DFT results

| compound | system | theory | remark | result |
|---|---|---|---|---|
| interstitial H at the coincidence interface of Al3Sc(111) with N-terminated wurtzite AlN(000-1) | one solute atom per 1.16 nm², matched at 4:13 surface cells, rotated by 13.9°, AlN strained by 3.2% and 3.2% | r2SCAN | not checked against measurements; an idealized interface, with no sites tried inside the AlN; on the faces it's nearly two separate defects; the conductor would break within itself first; the fracture surfaces are metastable; includes a transfer of charge that parted faces wouldn't have | E<sub>seg</sub>^FS, interstitial solute from bulk Al<sub>3</sub>Sc to the AlN fracture surface (negative = bound) -3.11 eV |
| alpha-cristobalite SiO<sub>2</sub> (101) surface carrying 4.9 × 10¹⁴ single silanols/cm² | band of the bend of OH bonded to Hf (mixed with the Hf-O stretch of OH bonded to Hf; torsion of OH bonded to Si; one mode per cell) at the reacting site after the step Hf-O-H* + InMe3 → Hf-O-InMe2* + CH4 (earlier: HfCl4 binds at O-H and loses Cl as HCl, then H2O replaces the grafted group's Cl with OH, releasing HCl (three times)), in-plane cell area of 1.6 nm² | PBEsol | not checked against measurements; noisy force constants; the product may have lower forms | out-of-plane IR intensity per cell 12 km/mol |
| clean Co(0001) | surface Co atom (bonded to 9 Co, and to Hf of the adsorbate; 0.1 Å below the adsorbate-free surface's top heavy atom; one of 2 alike) beside intact adsorbed HfF4, at a coverage of 1.19/nm² | RPBE ΔSCF on r2SCAN+rVV10 geometries | its lab check passed, but had no case like this; its calibration, in a metal, may not carry over; about the mean of a spin-split line | Co 2p3/2 BE (vs. E<sub>F</sub>, one-point calibration to experiment) 778.16 eV |
| am-InGaZnO<sub>4</sub> | metal with a share of the trapped electrons at an O vacancy holding one H (charge -1; with two electrons trapped on metals) | r2SCAN ΔSCF | not checked against measurements; a learned potential made the glass; without the cell's charged background, about 0.2 eV higher per unit of positive charge; most sites may ionize in a larger cell; some sites aren't minima in HSE06; some sites include a lasting rearrangement of the glass; most sites are probably less stable than at charge +1 | mean In 3d core-level binding-energy shift over 50 In sites (relative to the In mean in the defect-free film) -0.46 eV; ΔE<sub>B</sub>(In 3d) relative to the In average in the defect-free film (minimum of 50 In sites) -1.19 eV; maximum ΔE<sub>B</sub>(In 3d) over 50 In-occupied sites, referenced to the mean for In in the defect-free film 0.39 eV; mean In 3d core-level binding-energy shift over the 14 sites bonded to 3 O (relative to the In mean in the defect-free film) -0.36 eV; mean In 3d core-level binding-energy shift over the 22 sites bonded to 4 O (relative to the In mean in the defect-free film) -0.54 eV; In 3d core-level binding energy shift relative to the In average in the defect-free film, averaged over the 4 sites bonded to 4 O and 1 H -0.52 eV |
| amorphous In-Ga-Zn oxide (In:Ga:Zn = 1:3:6) | O atom (bonded to 1 In, 2 Ga and 1 Zn; 3.63 Å from the defect) at interstitial H (charge -1; as H on metal; nearest metals Zn at 1.7 Å, Zn at 1.7 Å, Ga at 2.9 Å, Zn at 3.1 Å and Ga at 3.4 Å) | r2SCAN | not checked against measurements; a learned potential made the glass; usually not the lowest form at this charge; without the cell's charged background, about 0.2 eV higher per unit of positive charge; with the core hole its sign may differ | initial-state chemical shift of the O 1s binding energy from its mean in the defect-free film 0.36 eV; O 1s binding energy shift in the initial-state approximation, relative to the same atom without the defect 0.17 eV |
| CH3NCH2 adsorbed on Al-terminated Al3Ti(110) precovered with 11.4 C per nm² | 1.4 nm² cell | optB88-vdW//rev-vdW-DF2 | the same calculation in rev-vdW-DF2 missed its lab check on clean surfaces; the surface itself rearranges; may include a further rebuilding of the surface | adsorption energy (negative values indicate binding) -2.54 eV; E<sub>ads</sub> − E<sub>ads</sub>(clean surface), positive if weaker -1.11 eV |
| shorted parallel-plate capacitor made of (0001)-oriented WZ Zn<sub>0.67</sub>Mg<sub>0.33</sub>O and (001)-oriented, iridium-terminated IrAl electrodes | 8 cation layers thick, ordered alloy with zigzag minority-cation chains, CsCl-type IrAl strained to match the film, abrupt interfaces, single domain | RPBE on r2SCAN+rVV10 geometries | not checked against measurements; the electrode is strained by up to 6.2%; a band edge is near the Fermi level in r2SCAN+rVV10, so carriers may spill into the film | out-of-plane electric field E<sub>film</sub> (negative if opposed to the polarization P) 4.1 MV/cm |
| SiH3(NMe2) adsorbed on fluorinated rutile SnO2(110), with 4.7 terminal F and 4.7 bridging F per nm² | molecular adsorption, coverage 0.78 nm⁻² | RPBE-D3//r2SCAN+rVV10 | not checked against measurements; the gap nearly closes, so it's sensitive to the cell and method; depends on the slab's thickness; at best metastable, as a reacted form is lower in r2SCAN+rVV10 | E<sub>ads</sub> (negative for stable adsorption) -1.10 eV |